Calculated properties

Calculations on the transition state of the gas-phase protolysis Ru(acac)2(CO)2 + HCl → Ru(acac)Cl(CO)2 + Hacac (singlet path; Hacac: acetylacetone (enol), acac: acetylacetonate) with ωB97X-V yield a bond-forming H···O distance of 1.04 Å and a Mayer bond order of the forming H-O bond of 0.71. Calculations on the gas-phase reaction Hf(MeCp)2(CH3)2 + HOSiH2OSiH2OH → Hf(OSiH2OSiH2OH)(MeCp)2(CH3) + CH4 (second reactant: a molecular model of a pair of neighbouring silanols; surface modeled: silica) with ωB97X-D3(BJ) yield a H-O distance (new bond, first product) of 0.97 Å and a first-product Mayer bond order for the newly created H–O bond of 0.89.